rhombohedral MgAl2Se4(0001)/cubic CdTe(110) stack; r²SCAN+rVV10; work of separation 0.150 J m-2; d_min (film–substrate) 3.68 Å; interfacial dipole energy -0.100 eV